Computed values

crystal & system & method & remark & Ni 2p3/2 core-level binding energy relative to E$_F$ (calibrated against one experimental peak) [eV] & XPS chemical shift of Ni 2p3/2 from the substrate component [eV] \\
\hline
clean NiAl(110) surface & surface Ni atom (bonded to 6 Al and 4 Ni, and to S of the adsorbate; 0.1 Å above the adsorbate-free surface's top heavy atom) beside intact adsorbed MeSH, surface coverage 1.08 nm⁻² & RPBE ΔSCF on r2SCAN+rVV10 geometries & its lab check passed, but had no case like this & 852.79 & -0.08 \\